Calculated properties

Sr8AgZn2 (Cm)
functional: r2SCAN
site-resolved magnetic moment (Ag): -0.05 Bohr magnetons